With PET-OMat-S (machine-learned potential), we obtain for a (10-11) slab of CeLi2N2 [P-3m1, no. 164] (film 8.0 angstroms in thickness) an E_surf of 0.7 J/m2.

With GGA-PBEsol, we obtain for a neutral native Cd interstitial in Cd5S2Te4Zn [P3m1, no. 156] (48-site supercell, all Δμ = 0 relative to the elemental phases) a formation energy E_f of 1.7 eV.

With revTPSS, we obtain for P substituting for As in SC16 GaAs [Pa-3] (1 in 16) (remark: doubtful: it includes the strain energy of another functional's geometry) a substitution energy of -0.1 eV.

With SG4, we obtain for a (100) slab of ordered Y2Si0.5Ge0.5S [I-4m2, no. 119] (film 14.1 angstroms in thickness) a D(E) averaged from about 0.2 eV below to about 0.2 eV above EF of 0.225 states/eV per atom.

With r²SCAN, we obtain for Ge4NiPt3Rh4 [P-43m, no. 215] a bulk modulus K of 198 GPa.

Calculations on the (101) surface of SrAl2Te4 [P4/nbm] (7.7 Å film) with TASK yield an ionization energy of 5.6 eV.

With r²SCAN, we obtain for a Ge-for-Pd substitution (site 1 of 2) in D022 NbPd3 (x_Ge = 3.7%) a D(E) averaged from about 0.4 eV below to about 0.4 eV above EF of 0.475 states/eV per atom.

With PET-OMAD-S (machine-learned potential), we obtain for AgAlLiScSe4 [I-4, no. 82] a bulk modulus K of 44 GPa.

With HSE06+D3, we obtain for a free-standing 2D crystal of Cl2Ti [Fmm2, no. 42] (4L) a cleavage energy of 0.2 J/m2.

Calculations on a neutral Ti vacancy (site 3 of 4) in Ti6RuCu5 [Cm] (36-atom cell, from the pure elements) with GGA-PBEsol yield a formation energy E_f of 3.2 eV.

Calculations on a vanadium-for-Ti substitution in MnSe6Ti2 [C2/m, no. 12] (1/6 substitution) with HSE yield a D(E) averaged from about 0.4 eV below to about 0.4 eV above EF of 0.157 states/eV per atom, a near-EF spin polarization of 47.59 %, a total spin moment ms of the cell of 10.37 μ_B and a largest atomic spin magnetic moment of 3.641 μ_B.

Calculations on a (100) slab of Mo2RuTe4 [P-1, no. 2] (film 13.8 angstroms in thickness) with SCAN+rVV10 yield an ionization energy of 4.7 eV.

With HISS, we obtain for an O-for-S substitution (site 10 of 10) in S10Ta2W3 [P1, no. 1] (1/20 substitution) a D(E) averaged from about 0.4 eV below to about 0.4 eV above EF of 0.155 states/eV per atom.

With rMS-RPBEl, we obtain for Ag3AsO8PSc [Cm, no. 8] (remark: doubtful: the cell and its end members may not have kept one structure) a ΔH_mix relative to ScAg3As2O8 (C2/m) and ScAg3P2O8 (C2/m) of 3.145 meV per atom.

With r2SCAN+rVV10, we obtain for the (010) surface of W4Ni3 [Cm] (4.0 Å film) a calculated energy band gap of 0.0 eV.

Calculations on an Al-for-Ga substitution in Ga3IrY2 [P63/mmc, no. 194] (1/18 substitution) with BLYP (remark: doubtful: it includes the strain energy of another functional's geometry) yield a substitution energy of -0.5 eV.

With r2SCAN+D3(BJ), we obtain for Mo4Se5Te3 [Cm] a calculated widest DOS gap near the Fermi level EF of 0.813 eV and a calculated HOMO-LUMO gap of 0.813 eV.

Calculations on a Re-for-Ta substitution in M-GdO4Ta (1/4 substitution) with GGA-PBEsol yield a total spin moment ms of the cell of 30 μ_B and a largest atomic spin magnetic moment of 6.892 μ_B.

Calculations on a (110) slab of GaMg [Cmcm, no. 63] (film 11.0 angstroms in thickness) with HSE yield a calculated energy band gap of 0.0 eV.

Calculations on a neutral native O interstitial in CuMoO4 [Cmcm, no. 63] (36 atoms/cell) with r2SCAN+rVV10 yield a total spin moment ms of the cell of 6 μ_B and a largest atomic spin magnetic moment of 0.713 μ_B.

Calculations on the (100) surface of NaAgF2 [C2/m] (5.4 Å film) with LDA yield an ionization energy of 6.2 eV.

Calculations on a Ru-for-Fe substitution in Co5Fe4 [I4/mmm, no. 139] (1/12 substitution) with GGA-PBEsol yield a D(E) averaged from about 0.4 eV below to about 0.4 eV above EF of 0.992 states/eV per atom, a near-EF spin polarization of -56.37 %, a total spin moment ms of the cell of 56.26 μ_B and a largest atomic spin magnetic moment of 2.677 μ_B.

Calculations on a (010) slab of ordered In0.5Al0.5P0.25Sb0.75 [Cm, no. 8] (film 10.9 angstroms in thickness) with BEEF-vdW yield a conduction band minimum below the vacuum level of 4.2 eV.

Calculations on a neutral Fe vacancy (site 1 of 3) in ScFeAl [Amm2] (36-atom cell, from the pure elements) with MACE-MPA-0 (machine-learned potential) yield a formation energy E_f of 2.1 eV.